Simulation summary

HSE06 hybrid DFT run on PdRb2H4(100) slab [No. 136], slab thickness = 11.6 Å finished: surface energy γ = 0.18 J m⁻²
BEEF-vdW run on B19 VPt [Pmma], (001) surface, 14.2 Å film (remark: doubtful: it includes the strain energy of another functional's geometry) finished: surface energy γ = 1.95 J m⁻²
r2SCAN meta-GGA run on ZnPd2CoSc4(10-10) slab [No. 166], slab thickness = 6.6 Å finished: surface energy γ = 1.56 J m⁻²
GGA-PBEsol run on RhCs4O4(100) slab [No. 87], slab thickness = 17.2 Å (remark: not the ground state) finished: surface energy γ = 0.33 J m⁻²
r2SCAN+D3(BJ) run on Y2Ge3N4O3(100) slab [No. 113], slab thickness = 7.8 Å finished: surface energy γ = 2.27 J m⁻²
r2SCAN+SOC run on Nb3TaC2N2(11-20) slab [No. 187], slab thickness = 4.5 Å (remark: doubtful: it includes the strain energy of another functional's geometry) finished: surface energy γ = 3.04 J m⁻²
GGA-PBEsol run on InZr3C(110) slab [No. 12], slab thickness = 8.4 Å finished: surface energy γ = 1.87 J m⁻²
DFT-LDA run on In2Ni2Mg3(0001) slab [No. 166], slab thickness = 13.9 Å (remark: doubtful: it includes the strain energy of another functional's geometry) finished: surface energy γ = 1.02 J m⁻²
PET-OMat-S (machine-learned potential) run on Zn3CuAu2Sc3(10-10) slab [No. 189], slab thickness = 12.2 Å finished: surface energy γ = 1.41 J m⁻²
HSE06 hybrid DFT run on MnPt4Ni5 [P4/m], (110) surface, 8.4 Å film (remark: doubtful: it includes the strain energy of another functional's geometry) finished: surface energy γ = 1.92 J m⁻²
r2SCAN meta-GGA run on CuAu2(010) slab [No. 62], slab thickness = 8.0 Å (remark: doubtful: it includes the strain energy of another functional's geometry) finished: surface energy γ = 1.16 J m⁻²
GGA-PBEsol run on Mo3Ta2(0001) slab [No. 166], slab thickness = 13.9 Å finished: surface energy γ = 3.73 J m⁻²
HSE06 hybrid DFT run on InCuSc(10-10) slab [No. 189], slab thickness = 6.3 Å (remark: doubtful: it includes the strain energy of another functional's geometry) finished: surface energy γ = 1.53 J m⁻²
r2SCAN+rVV10 run on AlMn2Si(110) slab [No. 123], slab thickness = 4.1 Å finished: surface energy γ = 1.33 J m⁻²
HSE06 hybrid DFT run on Cd2OS(110) slab [No. 122], slab thickness = 3.9 Å finished: surface energy γ = 0.39 J m⁻²
r2SCAN meta-GGA run on Sr2Ni4GeSi [P-3m1], (10-10) surface, 10.5 Å film finished: surface energy γ = 1.54 J m⁻²
r2SCAN meta-GGA run on hcp Au(11-20) slab [No. 194], slab thickness = 5.7 Å (remark: doubtful) finished: surface energy γ = 1.00 J m⁻²; vs experiment: Au (fcc, Fm-3m): mean surface energy 1.4 J/m²
DFT-LDA run on NiRu4Zr5(110) slab [No. 123], slab thickness = 6.8 Å (remark: doubtful: it includes the strain energy of another functional's geometry) finished: surface energy γ = 2.41 J m⁻²
r2SCAN meta-GGA run on Ba2Ca2SbBiS(100) slab [No. 107], slab thickness = 10.4 Å finished: surface energy γ = 0.56 J m⁻²
mBEEF run on Pd2SrBaP2(11-20) slab [No. 164], slab thickness = 6.2 Å (remark: doubtful: it includes the strain energy of another functional's geometry) finished: surface energy γ = 0.86 J m⁻²
HISS run on PtK2Sb2(010) slab [No. 63], slab thickness = 14.5 Å (remark: doubtful: it includes the strain energy of another functional's geometry) finished: surface energy γ = 0.22 J m⁻²
SevenNet-0 (machine-learned potential) run on Nb5HfC4(100) slab [No. 12], slab thickness = 13.2 Å finished: surface energy γ = 1.96 J m⁻²
WC run on PbN3Br(010) slab [No. 62], slab thickness = 6.3 Å (remark: doubtful: it includes the strain energy of another functional's geometry) finished: surface energy γ = 0.25 J m⁻²
r2SCAN meta-GGA run on NiCs2H4(100) slab [No. 139], slab thickness = 6.1 Å finished: surface energy γ = 0.19 J m⁻²